Simulation summary

ClF$_{3}$/AlN(10$\bar{1}$0) adsorption system with a bare substrate, coverage 1.08 per nm², reacted: split into Cl (on N) and 3 × F (on Al), 3 Cl-F bonds opened / r2SCAN+rVV10 / minimum Cl-N distance between adsorbate Cl and surface N: 1.78 Å / minimum F-Al distance between adsorbate F and surface Al: 1.65 Å